## F-terminated amorphous Al₂O₃ (7.2 F nm⁻²), surface Al atom (bonded to F and 3 O; 1.6 Å below the adsorbate-free surface's top heavy atom) beside intact adsorbed HBr, areal coverage of 0.90 per square nanometer
HSE06 ΔSCF on r2SCAN+rVV10 geometries results
remark: its lab check passed, but had no case like this; one small patch, and a learned potential made the glass; the surface is metastable, as it has a lower form; its calibration, in a metal, may not carry over; a bond of the surface opens
BE(Al 2p3/2) relative to E_vac of the surface prior to adsorption (single-line experimental calibration): 81.04 eV

## clean (110) surface of RuAl, surface Al atom (bonded to 6 Ru and 3 Al, and to C and Mo of the adsorbate; level with the adsorbate-free surface's top heavy atom; one of 2 alike) beside intact adsorbed Mo(CO)6, areal coverage of 1.00 per square nanometer
PBEsol ΔSCF on r2SCAN+rVV10 geometries results
remark: its lab check passed, but had no case like this; its calibration, in a metal, may not carry over; at best metastable, as a reacted form is lower
Al 2p3/2 XPS peak position on a Fermi-referenced binding-energy scale calibrated with one measured line: 72.18 eV